- baddeleyite-type HfO2, O-site As, at the O site with 4 Hf neighbors (average distance 2.20 Å), spin moment 0 μB in the +5 charge state and 1 μB in the +4 charge state, with the +5 charge state in a metastable structure: hybrid DFT (HSE06) (remark: it has rearranged away from the named sites; one charge is never the lowest (negative U); an unsure charge correction; such energies were too low in their lab check) vertical emission energy if radiative (electron capture at charge +5) 1.38 eV